DFT results

With r2SCAN+rVV10 with HSE06 band edges, we obtain for the PbSe(100) [Fm-3m]/Ar(111) [Fm-3m] heterointerface a valence-band edge of PbSe above that of Ar of 6.47 eV.